First-principles data

Calculations on PbUO2(SeO3)2 (Pmc21) with DFT-r2SCAN yield a distance to the next valence band of 0.00 eV.
With DFT-r2SCAN, we obtain for Ca4Ag2Ga (R-3m) an interband ε2 (0.5 eV) of 60, an interband ε2 (0.75 eV) of 48, an interband ε2 (1 eV) of 54, an interband ε2 (1.25 eV) of 32, an interband ε2 (1.5 eV) of 18 and an interband ε2 (2 eV) of 6.5.
Calculations on MnCoCuZn (F-43m) with DFT-r2SCAN yield a magnetisation of 1.20 T and a spin polarisation at Fermi level of 20 %.
Calculations on MgHfIr2 (P4/mmm) with DFT-r2SCAN yield an absorption of a small sphere in water (400 to 700 nm) of 18 μm²/μm³ and an absorption of a small sphere in water (700 to 1350 nm) of 4.5 μm²/μm³.